{"formula": "GaIn2MgBa", "sg": "I-4m2, no. 119", "xc": "r2SCAN", "5p orbital population per Ba atom (occupied states)": 6.0, "centroid of the occupied Ba 5p PDOS (E_F = 0) [eV]": -13.87, "5s orbital population per In atom (occupied states)": 1.3, "centroid of the occupied In 5s PDOS (E_F = 0) [eV]": -5.70, "5p orbital population per In atom (occupied states)": 2.7, "centroid of the occupied In 5p PDOS (E_F = 0) [eV]": -2.18}
{"formula": "SrAuGe", "sg": "Pmmm", "xc": "r2SCAN", "5d orbital population per Au atom (occupied states)": 9.7, "centroid of the occupied Au 5d PDOS (E_F = 0) [eV]": -4.69, "4s orbital population per Ge atom (occupied states)": 1.6, "centroid of the occupied Ge 4s PDOS (E_F = 0) [eV]": -8.36, "4p orbital population per Ge atom (occupied states)": 3.4, "centroid of the occupied Ge 4p PDOS (E_F = 0) [eV]": -2.46}
{"formula": "IrLa5Si2", "sg": "Pnma, no. 62", "xc": "r2SCAN", "3p orbital population per Si atom (occupied states)": 3.0, "centroid of the occupied Si 3p PDOS (E_F = 0) [eV]": -1.52}
{"formula": "Al2Cu", "sg": "Pnma, no. 62", "xc": "r2SCAN", "3d orbital population per Cu atom (occupied states)": 9.7, "centroid of the occupied Cu 3d PDOS (E_F = 0) [eV]": -4.36, "3p orbital population per Al atom (occupied states)": 2.3, "centroid of the occupied Al 3p PDOS (E_F = 0) [eV]": -4.34}
{"formula": "Ir4CoLa2P3", "sg": "P-4m2, no. 115", "xc": "r2SCAN", "5d orbital population per La atom (occupied states)": 2.3, "centroid of the occupied La 5d PDOS (E_F = 0) [eV]": -3.41, "4f orbital population per La atom (occupied states)": 0.2, "centroid of the occupied La 4f PDOS (E_F = 0) [eV]": -2.35, "3d orbital population per Co atom (occupied states)": 7.6, "centroid of the occupied Co 3d PDOS (E_F = 0) [eV]": -3.49}
{"formula": "LaGeSi", "sg": "I-4m2", "xc": "r2SCAN", "5d orbital population per La atom (occupied states)": 2.2, "centroid of the occupied La 5d PDOS (E_F = 0) [eV]": -2.59, "4f orbital population per La atom (occupied states)": 0.2, "centroid of the occupied La 4f PDOS (E_F = 0) [eV]": -1.49, "4s orbital population per Ge atom (occupied states)": 1.4, "centroid of the occupied Ge 4s PDOS (E_F = 0) [eV]": -8.72}
{"formula": "Ca2Cu2Sn3", "sg": "Cmcm", "xc": "r2SCAN", "3d orbital population per Cu atom (occupied states)": 9.8, "centroid of the occupied Cu 3d PDOS (E_F = 0) [eV]": -2.91, "5s orbital population per Sn atom (occupied states)": 1.6, "centroid of the occupied Sn 5s PDOS (E_F = 0) [eV]": -7.37, "5p orbital population per Sn atom (occupied states)": 3.5, "centroid of the occupied Sn 5p PDOS (E_F = 0) [eV]": -2.35}
{"formula": "CaV4O20P4", "sg": "P-1, no. 2", "xc": "r2SCAN+U", "3d orbital population per V atom (occupied states)": 2.9, "mean energy of the filled vanadium 3d states measured from the valence band edge [eV]": -4.53, "3p orbital population per P atom (occupied states)": 1.0, "mean energy of the filled phosphorus 3p states measured from the valence band edge [eV]": -6.62, "2p orbital population per O atom (occupied states)": 4.9, "mean energy of the filled oxygen 2p states measured from the valence band edge [eV]": -4.18}